{"formula": "InMo", "sg": "P4/nmm, no. 129", "xc": "revTPSS", "calculated band gap Eg [eV]": 0.00}
{"formula": "TiNb3Pd12", "sg": "P-3m1", "xc": "GGA-PBEsol", "calculated band gap Eg [eV]": 0.00}
{"formula": "Ni₃CuSn₃", "sg": "Cm, no. 8", "xc": "HSE", "calculated band gap Eg [eV]": 0.00}
{"formula": "Fe3B", "sg": "Pnma", "case": "+0.5% uniaxial strain along [001]", "xc": "HSE", "calculated band gap Eg [eV]": 0.00}